Calculated properties

Compound & Space group & Case & Method & Remark & Work function [eV] \\
\hline
ordered WSi$_{1.5}$Ge$_{0.5}$(0 1 0) surface & Amm2, No. 38 & 6.9 Å film & optB88-vdW & - & 4.54 \\
Cu2PS4 & I-42m & (100) surface, 13.3 Å film & r²SCAN & - & 6.02 \\
Ca$_3$Zn$_2$Si$_4$ (calcium zinc silicide) & C2/m, No. 12 & (1 1 0) surface plane, 7.7 Å film & LDA & - & 3.35 \\
Hf$_2$Ni$_2$Sn intermetallic & P4$_2$/mnm, No. 136 & (1 0 0) surface plane, 10.5 Å film & HSE06 & - & 3.74 \\
Pd$_8$InAl$_2$ intermetallic & C2/m, No. 12 & (1 0 0) surface plane, 6.4 Å film & HSE06 & - & 4.61 \\
La$_2$Zr$_3$Zn$_2$ intermetallic & - & (11-20) slab, about 8 Å thick (on the ordered crystal's own axes), with Y for the outermost La & PBEsol & - & 3.57 \\
Sc$_4$AsTe$_4$(0 1 0) surface & C2/m, No. 12 & 8.0 Å film & TM & - & 4.01 \\
Ba5Mg & C2/m & (100) surface, 20.5 Å film & PBEsol & - & 2.46 \\
ZrNiSi2 & Cmcm & (001) surface, 13.4 Å film & HISS & - & 4.53 \\
LaIrNi$_2$ intermetallic & R3m, No. 160 & (11-20) surface plane, 8.4 Å film & HSE06 & - & 3.40 \\
FeIr3Ga2 & P4/mmm & (101) surface, 11.4 Å film & HSE06 & - & 4.52 \\
Ta$_3$Au intermetallic & P4/mmm, No. 123 & (1 1 0) surface plane, 4.8 Å film & r²SCAN+rVV10 & - & 4.58 \\
ScMnSi & P4/nmm & (100) surface, 5.6 Å film & PBEsol & - & 3.85 \\
Sc$_3$RhAl$_3$Si$_2$ (scandium rhodium aluminum silicide) & P-62m, No. 189 & (10-10) surface plane, 5.7 Å film & HSE06 & - & 3.59 \\
TaNiGe (tantalum nickel germanide) & Pnma, No. 62 & (1 0 0) surface plane, 12.4 Å film & r²SCAN+rVV10 & - & 4.95 \\
Ag$_3$Cu intermetallic & - & (0001) slab, about 9 Å thick, with Au for the outermost Ag & TM & doubtful & 4.87 \\
Pt$_3$Ag$_5$ intermetallic & P4/mmm, No. 123 & (1 1 0) surface plane, 5.9 Å film & r²SCAN & - & 4.76 \\
Pd$_5$Ag intermetallic & P4/mmm, No. 123 & (1 1 0) surface plane, 11.7 Å film & r²SCAN+SOC & - & 4.94 \\
MoNiAs (molybdenum nickel arsenide) & P-62m, No. 189 & (10-10) surface plane, 15.5 Å film & r²SCAN+rVV10 & - & 4.32 \\
Pd$_2$Au$_4$In$_3$ intermetallic & - & (001) slab, about 8 Å thick (on the ordered crystal's own axes), with Ag for the outermost In & WC & - & 4.70 \\
RuCo$_2$Ni$_3$Al$_6$ intermetallic & P2/m, No. 10 & (1 0 0) surface plane, 18.1 Å film & MS-PBEl & doubtful & 4.67 \\
Pt$_2$Sn$_3$ intermetallic & R-3c, No. 167 & (10-11) surface plane, 8.3 Å film & PBEsol & - & 4.43 \\
Ta$_3$Ru$_4$Al intermetallic & P4/mmm, No. 123 & (1 1 0) surface plane, 10.8 Å film & MS-PBEl & - & 4.48 \\
cobalt arsenic sulfide (CoAsS) & Pmn2$_1$, No. 31 & (0 1 0) surface plane, 9.1 Å film & PBEsol & - & 4.63 \\
Ni$_2$CuIn$_2$ intermetallic & P3m1, No. 156 & (11-20) surface plane, 6.3 Å film & PBEsol & - & 4.57 \\
ordered Cs$_{0.75}$Na$_{0.25}$Te(0 1 0) surface & Immm, No. 71 & 9.7 Å film & HISS+SOC & - & 3.65 \\
BaNi$_3$P$_2$ (barium nickel phosphide) & C2/m, No. 12 & (1 0 0) surface plane, 6.6 Å film & r²SCAN & - & 2.39 \\
Ni3Sb2As2 & P21/c & (010) surface, 15.9 Å film & PBEsol & - & 4.69 \\
Au$_6$Ag$_5$Cu intermetallic & Immm, No. 71 & (0 0 1) surface plane, 12.1 Å film & PBEsol & - & 4.70 \\
VPt4 & I4/m & (110) surface, 4.3 Å film & HSE06 & - & 5.48 \\
HfVGa intermetallic & - & (100) slab, about 9 Å thick (on the ordered crystal's own axes) & HSE12s & - & 3.85 \\
Au$_3$O$_4$ (gold oxide) & P2$_1$/c, No. 14 & (0 0 1) surface plane, 8.1 Å film & HSEsol & - & 7.15 \\